Simulation summary

Within GGA-PBEsol, WSeO6 (space group Pmma) is found to have an average DOS within approximately ±0.4 eV of the Fermi level of 0.381 states/eV per atom.